First-principles data

Task: estimate the DFT (PBEsol) result for AgCu2GaS4 [I-42m].
Answer: frequency of the lowest Γ-point optical mode (negative values denote imaginary frequencies) 65.96 1/cm, ab-plane electron-phonon resistivity at room temperature 40.40 uOhm cm, c-axis electron-phonon resistivity at room temperature 43.26 uOhm cm, EPC constant λ 0.412 and conduction-electron mean free path at room temperature 4.718 nm

Task: estimate the PET-MAD-S 1.6 (machine-learned potential) result for AlLaPtAu [R3m].
Answer: frequency of the lowest Γ-point optical mode (negative values denote imaginary frequencies) 91.31 1/cm

Q: What does DFT-LDA give for Bi4Te4SeS [P2/m]?
A: The frequency of the lowest Γ-point optical mode (negative values denote imaginary frequencies) is 41.13 1/cm.

Task: estimate the HSE06 hybrid DFT result for Cs2CdGeS4 [I-4].
Answer: frequency of the lowest Γ-point optical mode (negative values denote imaginary frequencies) 41.16 1/cm

Task: estimate the CHGNet 0.3.0 (machine-learned potential) result for δ′-NbN (under uniaxial strain of -1.5% in the [1-100] direction).
Answer: frequency of the lowest Γ-point optical mode (negative values denote imaginary frequencies) 83.61 1/cm

Q: What does MACE-MPA-0 (machine-learned potential) give for InScCu4 [F-43m]?
A: The frequency of the lowest Γ-point optical mode (negative values denote imaginary frequencies) is 86.22 1/cm.

Task: estimate the HSE03 result for VNbSiGe [Pmm2].
Answer: frequency of the lowest Γ-point optical mode (negative values denote imaginary frequencies) 152.1 1/cm

Q: What does PET-OMAD-S (machine-learned potential) give for Ta2RuAl3 [R-3m]?
A: The frequency of the lowest Γ-point optical mode (negative values denote imaginary frequencies) is 84.85 1/cm.

Q: What does DFT (PBEsol) give for Sc2Zr2CoNiZn2 [I4mm] (under 2 GPa pressure)?
A: The frequency of the lowest Γ-point optical mode (negative values denote imaginary frequencies) is 82.89 1/cm.

Task: estimate the r2SCAN meta-GGA result for ZnAl2O4 spinel [Fd-3m] (-1.5% uniaxial strain along [110]).
Answer: frequency of the lowest Γ-point optical mode (negative values denote imaginary frequencies) 192.1 1/cm

Task: estimate the rVV10 result for TiSn2Se6 [C2/m].
Answer: frequency of the lowest Γ-point optical mode (negative values denote imaginary frequencies) -91.23 1/cm

Q: What does DFT (PBEsol) give for BaScAgS2Se [Cmcm]?
A: The frequency of the lowest Γ-point optical mode (negative values denote imaginary frequencies) is 38.49 1/cm.

Q: What does HSE06 hybrid DFT give for Mg3TiRh4 [P4/mmm]?
A: The frequency of the lowest Γ-point optical mode (negative values denote imaginary frequencies) is 135.0 1/cm.

Task: estimate the MACE-MPA-0+D3(BJ) (machine-learned potential) result for orthorhombic CuGeO3 [Pmma] ((001) biaxial strain, ε_∥ = +1%, ε_⊥ = 0) (remark: not the ground state).
Answer: frequency of the lowest Γ-point optical mode (negative values denote imaginary frequencies) 50.11 1/cm

Task: estimate the rVV10 result for ordered WSe1.5Te0.5 [P-6m2].
Answer: frequency of the lowest Γ-point optical mode (negative values denote imaginary frequencies) 14.16 1/cm

Task: estimate the r2SCAN meta-GGA result for Ti2TaW5 [C2/m] ((001)-plane biaxial strain: +3%).
Answer: frequency of the lowest Γ-point optical mode (negative values denote imaginary frequencies) 117.1 1/cm

Task: estimate the HSE06 hybrid DFT result for Rh3Pd3Zn3InGa2 [Cmm2].
Answer: frequency of the lowest Γ-point optical mode (negative values denote imaginary frequencies) 69.55 1/cm

Q: What does r2SCAN meta-GGA give for ordered Ba0.5Sr0.5Te [R-3m]?
A: The frequency of the lowest Γ-point optical mode (negative values denote imaginary frequencies) is 78.18 1/cm, the directionally averaged lattice thermal conductivity κ_L at room temperature is 6.211 W m⁻¹ K⁻¹, the lattice contribution to the thermal conductivity normal to the c axis at room temperature is 6.157 W m⁻¹ K⁻¹, the phonon thermal conductivity along the c-axis at room temperature is 6.317 W m⁻¹ K⁻¹ and the isotropic average of the lattice thermal conductivity tensor at room temperature in the absence of isotopic disorder is 6.414 W m⁻¹ K⁻¹.

Task: estimate the r2SCAN meta-GGA result for kesterite-type Cu2ZnGeS4 ((100)-plane biaxial strain: +2%).
Answer: frequency of the lowest Γ-point optical mode (negative values denote imaginary frequencies) 81.07 1/cm

Q: What does r2SCAN meta-GGA give for In6P5As [P-4m2]?
A: The frequency of the lowest Γ-point optical mode (negative values denote imaginary frequencies) is 45.25 1/cm, the directionally averaged lattice thermal conductivity κ_L at room temperature is 35.71 W m⁻¹ K⁻¹, the lattice contribution to the thermal conductivity normal to the c axis at room temperature is 39.08 W m⁻¹ K⁻¹ and the isotropic average of the lattice thermal conductivity tensor at room temperature in the absence of isotopic disorder is 35.86 W m⁻¹ K⁻¹.

Q: What does PET-OMAD-S (machine-learned potential) give for Al2InP3 [P6_322]?
A: The frequency of the lowest Γ-point optical mode (negative values denote imaginary frequencies) is 59.60 1/cm.

Q: What does r2SCAN+D3(BJ) give for SrBrI [P4/nmm]?
A: The frequency of the lowest Γ-point optical mode (negative values denote imaginary frequencies) is 39.00 1/cm, the ε_∞ (isotropic average) is 3.807, the orientationally averaged refractive index in the long-wavelength limit is 1.951 and the n_e − n_o is 0.008.

Q: What does r2SCAN meta-GGA give for CaLu2SnO6 [R3]?
A: The frequency of the lowest Γ-point optical mode (negative values denote imaginary frequencies) is 121.2 1/cm, the ε_∞ (isotropic average) is 3.806, the orientationally averaged refractive index in the long-wavelength limit is 1.951 and the n_e − n_o is -0.053.

Q: What does BEEF-vdW give for NiAs-type AlAs (under uniaxial strain of +2% in the [0001] direction)?
A: The frequency of the lowest Γ-point optical mode (negative values denote imaginary frequencies) is 141.2 1/cm.

Q: What does r2SCAN meta-GGA give for Mg2BN2Br [C2/c] (under 2 GPa pressure)?
A: The frequency of the lowest Γ-point optical mode (negative values denote imaginary frequencies) is 68.18 1/cm, the ε_∞ (isotropic average) is 3.525 and the orientationally averaged refractive index in the long-wavelength limit is 1.877.

Q: What does DFT (PBEsol) give for In3Al2N5 [I-4m2]?
A: The frequency of the lowest Γ-point optical mode (negative values denote imaginary frequencies) is 85.61 1/cm, the directionally averaged lattice thermal conductivity κ_L at room temperature is 54.47 W m⁻¹ K⁻¹, the lattice contribution to the thermal conductivity normal to the c axis at room temperature is 66.67 W m⁻¹ K⁻¹ and the isotropic average of the lattice thermal conductivity tensor at room temperature in the absence of isotopic disorder is 54.80 W m⁻¹ K⁻¹.

Task: estimate the r2SCAN meta-GGA result for Ga3B2As5 [Imm2].
Answer: frequency of the lowest Γ-point optical mode (negative values denote imaginary frequencies) 74.16 1/cm

Task: estimate the r2SCAN+D3(BJ) result for Ca2Al2Se5 [P-3m1].
Answer: frequency of the lowest Γ-point optical mode (negative values denote imaginary frequencies) 38.75 1/cm, directionally averaged lattice thermal conductivity κ_L at room temperature 8.475 W m⁻¹ K⁻¹, lattice contribution to the thermal conductivity normal to the c axis at room temperature 12.14 W m⁻¹ K⁻¹, phonon thermal conductivity along the c-axis at room temperature 1.148 W m⁻¹ K⁻¹ and isotropic average of the lattice thermal conductivity tensor at room temperature in the absence of isotopic disorder 8.928 W m⁻¹ K⁻¹

Task: estimate the DFT (PBEsol) result for Ga2AlN2As [P3m1] (under 6 GPa pressure).
Answer: frequency of the lowest Γ-point optical mode (negative values denote imaginary frequencies) 31.71 1/cm

Task: estimate the PET-OMAD-S (machine-learned potential) result for MgLaNO [P4/mmm].
Answer: frequency of the lowest Γ-point optical mode (negative values denote imaginary frequencies) -226.2 1/cm

Task: estimate the rVV10 result for VMoSSe3 [P3m1].
Answer: frequency of the lowest Γ-point optical mode (negative values denote imaginary frequencies) 23.77 1/cm

Task: estimate the MACE-MPA-0 (machine-learned potential) result for In4GaP3Sb2 [R3m] (under 2 GPa pressure).
Answer: frequency of the lowest Γ-point optical mode (negative values denote imaginary frequencies) 27.26 1/cm